Calculated properties

MS-PBEl gives Ga2AlB2Sb5 [Cm] a heat of formation of 0.16 eV atom⁻¹.
r2SCAN gives YZrSn4 [F-43m] a heat of formation of 0.06 eV atom⁻¹.
vdW-DF-C09 predicts that Sn4S5Se3 [Pm] (remark: doubtful: it includes the strain energy of another functional's geometry) has a heat of formation of -0.51 eV atom⁻¹.
LDA predicts that TiNi2B2 [I4/mmm] (remark: doubtful: it includes the strain energy of another functional's geometry) has a heat of formation of -0.69 eV atom⁻¹.
PBEsol predicts that ScCuGa2 [R-3m] has a heat of formation of -0.42 eV atom⁻¹.
PBEsol gives MgCd2Se2Te [Imm2] a heat of formation of -0.68 eV atom⁻¹.
r²SCAN-L gives TlCaRhI6 [P312] a heat of formation of -1.01 eV atom⁻¹.
r2SCAN predicts that Al4N3P [P3m1] has a heat of formation of -1.14 eV atom⁻¹.
PBEsol predicts that SbSO [I4/mmm] has a heat of formation of -0.75 eV atom⁻¹.
PET-OMAD-S (machine-learned potential) gives BaIn2Te4 [Cccm] a heat of formation of -0.75 eV atom⁻¹.
PBEsol gives Rb2TaNbO6 [Imm2] a heat of formation of -2.59 eV atom⁻¹.
PET-MAD-S 1.6 (machine-learned potential) gives Ca2Zn2SeTe3 [Cm] a heat of formation of -1.19 eV atom⁻¹.
MS0 predicts that TaNb [Fd-3m] has a heat of formation of 0.00 eV atom⁻¹.
HSE06 gives B2NP [P-4m2] a heat of formation of -0.34 eV atom⁻¹.
HSE06+D3(BJ) predicts that TiBr2Cl [P1] has a heat of formation of -1.75 eV atom⁻¹.
mBEEF gives Ba3PbSn2O9 [P-3m1] (remark: doubtful: it includes the strain energy of another functional's geometry) a heat of formation of -2.27 eV atom⁻¹.
rVV10 predicts that MgCaZn3Te5 [Imm2] has a heat of formation of -0.68 eV atom⁻¹.
r2SCAN predicts that CsNa2InCl6 [R3] has a heat of formation of -1.85 eV atom⁻¹.
LDA gives HgPbSe2 [Pmc21] (remark: doubtful: it includes the strain energy of another functional's geometry) a heat of formation of -0.19 eV atom⁻¹.
PBEsol gives GaAl4N3As2 [R3m] a heat of formation of -0.73 eV atom⁻¹.
PBEsol predicts that Ca2CuNiGe2 [P-4m2] has a heat of formation of -0.52 eV atom⁻¹.
MS-B86bl predicts that SiSb2Se4 [R-3m] (remark: doubtful: it includes the strain energy of another functional's geometry) has a heat of formation of -0.05 eV atom⁻¹.
mBEEF predicts that LaYBi2 [R-3m] (remark: doubtful: it includes the strain energy of another functional's geometry) has a heat of formation of -1.12 eV atom⁻¹.
PBEsol predicts that BaNiSO [Cmcm] has a heat of formation of -1.52 eV atom⁻¹.